Zn2Ga2O5 (R3m, rhombohedral), -3% biaxial strain parallel to (10-10); DD-r2SCANH+SOC; calculated band gap 4.18 eV
MnFeTe2 (P-4m2, tetragonal); rVV10 (remark: doubtful: the cells may be in different spin or electronic states, so their differences needn't come from the stated change); elastic constant C12 52.27 GPa; elastic constant C13 21.05 GPa; elastic constant C33 47.25 GPa; elastic constant C44 16.01 GPa; largest spin moment on one atom 2.241 μB